Calculated properties

Q: What does GGA-PBEsol give for Y replacing Ba in orthorhombic ordered Ba0.5Ca0.5O (Pnma) (1 out of 8)?
A: The ΔE$_{sub}$ is 0.33 eV.

Q: What does HSE give for a Cd$_{Ag}$ center in orthorhombic Ag$_2$HgSnS$_2$Te$_2$ (Fmm2) (sublattice concentration 1/8) (remark: doubtful: it includes the strain energy of another functional's geometry)?
A: The ΔE$_{sub}$ is -0.22 eV.

Q: What does PET-OMAD-S (machine-learned potential) give for a Zr$_{Hf}$ center in hexagonal HfPtAl (P-62c) (sublattice concentration 1/12)?
A: The ΔE$_{sub}$ is -0.05 eV.

Q: What does rev-vdW-DF2 give for a Mg$_{In}$ center (3-fold site) in monoclinic Ba$_2$AgIn$_2$ (C2/m) (sublattice concentration 1/12) (remark: doubtful: it includes the strain energy of another functional's geometry)?
A: The ΔE$_{sub}$ is 0.66 eV.